crystal; symmetry; case; method; result
Ca2MgMoO6; I4/m; -; PBE; mean atomic volume 11.8 A^3/atom
NiO; -; sheet, -2.4% uniaxial strain in its plane, at right angles to a shortest lattice vector; WC; calculated E_gap 0.00 eV